BaMg2Bi2 (space group P-3m1) (ε_[0001] = +1.2%, uniaxial) was studied in HSE06@PBE, where its calculated band gap equals 1.23 eV.

Within revPBE+SOC, BaAl4 (space group I4/mmm) (+1.5% strain along [001], no Poisson relaxation) is found to have a calculated band gap of 0.00 eV.